First-principles data

Within rSCAN, Hf3CrAl2C2 (space group P3m1) (remark: doubtful: a missing or small moment may come from starting with too little spin, or none) is found to have a DOS within ~0.2 eV of EF of 0.418 states/eV per atom.
Within HSE, cubic Mg2Sc6O (space group Fm-3m, #225) is found to have a DOS within ~0.2 eV of EF of 0.701 states/eV per atom.
Within r²SCAN, cubic ScCu (space group Pm-3m, #221) (on the lattice of ScAg) is found to have a DOS within ~0.2 eV of EF of 0.737 states/eV per atom, an average Fermi velocity of 4.962 10⁵ m/s, a G_VRH of 28.70 GPa, a Hill Young's modulus EH of 71.36 GPa, a c11 of 80.78 GPa and a c12 of 29.06 GPa.
Within HSE, cubic elemental iron (Fe) (space group Fm-3m, #225) (+1.5% uniaxial strain along [111]) is found to have a DOS within ~0.2 eV of EF of 0.456 states/eV per atom and a degree of spin polarisation around EF of -61.77 %.
Within r²SCAN+D4+SOC, Ba2Li6In (space group P-3m1) is found to have a DOS within ~0.2 eV of EF of 0.493 states/eV per atom.
hexagonal Pd2Pb (space group P63/mmc, #194) was studied in rSCAN, where its DOS within ~0.2 eV of EF equals 0.466 states/eV per atom.
Within HSE12s, monoclinic Cu2Ni3Sn2 (space group C2/m, #12) is found to have a DOS within ~0.2 eV of EF of 0.310 states/eV per atom.
tetragonal ordered CaIn0.8Al0.2 (space group P4/mmm, #123) was studied in r²SCAN, where its DOS within ~0.2 eV of EF equals 0.419 states/eV per atom, its G_VRH equals 22.29 GPa, its Hill Young's modulus EH equals 55.97 GPa, its c11 equals 49.77 GPa, its c12 equals 32.94 GPa and its c13 equals 32.48 GPa.